crystal	space group	case	measured	method	effective mass of electrons [mₑ]
LaYLu2O6	Pm	uniaxial ε_[100] = +2%, ε⊥ = 0	-	revPBE	0.60
HfSnO4	P4/mmm	same cell size and shape as HfTiO4	-	DFT-r2SCAN	0.46
ScInN2	R-3m	-	-	DFT-PBE	0.71
Al2Zr2O7	C2/m	-	-	DFT-PBEsol	1.11
Ge2Sc2Te5	P-3m1	-	-	DFT-PBE	0.45
Li4TeO5	P-1	-	-	PW91	0.68
PbMg5S2Se4	Cm	-	-	r2SCAN+rVV10	0.72
HfTiO4	P21/m	+2.4% biaxial strain in the (010) plane, other dimensions held	-	DFT-PBE	1.51
SrBiCuSe3	Cmcm	-	-	DFT-PBE	0.27
zinc sulfide	P63mc	(0001) plane strained biaxially by +2%	unstrained ZnS (hexagonal (C6v)): electron mass = 0.28 m_e (single crystal)	DFT-PBE	0.18
SnCdTe2	-	atomically thin sheet	-	rSCAN	0.31
cubic cesium lead bromide	-	-	-	DFT (LDA)	0.20
Na2AgBi3S6	C2/m	(001) plane strained biaxially by +1%	-	DFT-PBE	0.24
cubic SrHfO3	Pm-3m	-	-	rSCAN	0.48
Zn3CdSnSiO8	R3m	-	-	vdW-DF2	0.19
YSc2Ga3N6	Cm	-	-	DFT-r2SCAN	0.48
MgAl2SiO6	P-3m1	-	-	PBEsol+D3(BJ)	0.46
GaAl4Sb5	R3m	+1.5% biaxial strain in the (0001) plane, other dimensions held	-	DFT-PBE	0.04
Cd4HfSnO8	P2/m	at 5 GPa	-	DFT-r2SCAN	0.23
GaAlO3	R3c	-1% biaxial strain in the (0001) plane	-	DFT-PBE	0.35
MgZnSnO4	Pmma	-	-	DFT-PBE	0.24
CaZrO3	Cm	-0.8% biaxial strain in the (010) plane	-	DFT-r2SCAN	1.26
Na4HgSb2	R-3m	-	-	WC	0.17
cubic strontium zirconate	-	-	-	GLLB-SC	0.61
YScGaN3	P3m1	-	-	DFT (LDA)	0.35
In2GaAlO6	R3	-	-	DFT-PBE	0.22
K4CdP2	R-3m	-	-	DFT-r2SCAN	0.29
Cu3TaAs2I2	Cmm2	(010) plane strained biaxially by +0.75%	-	DFT-r2SCAN	1.22
AlB5N3P3	C2	-	-	PBE+D3(BJ)	0.53
MgLaYO4	I4mm	on the lattice of MgLaScO4	-	DFT-r2SCAN	0.53
SnPbSSe	-	sheet, -1.5% biaxial strain in its plane	-	GLLB-SC	0.18
LaYSe3	P3m1	-	-	DFT-PBEsol	0.52